compound  case  theory  remark  log10 of the net rate per site in s⁻¹ at 150 °C, ignoring competing reactions  log10 of the net rate per site in s⁻¹ at 250 °C, ignoring competing reactions  log10 of the net rate per site in s⁻¹ at 350 °C, ignoring competing reactions  log10 of the net rate per site in s⁻¹ at 450 °C, ignoring competing reactions
amorphous TiO2 with 4.1 OH per nm²  reaction C6H6N* + H2O → aniline + OH* at a full inhibitor layer of aniline (bound by aniline + OH* → C6H6N* + H2O; 2.7 per nm²), 1.46 nm² cell, gas at 10 Pa  transition-state theory on HSE06-D3(BJ)//r2SCAN+rVV10  r2SCAN+rVV10 missed its lab check on layers' densities and losses; a lower path may exist; one patch of a glass that a learned potential made  1.9  1.7  1.6  1.5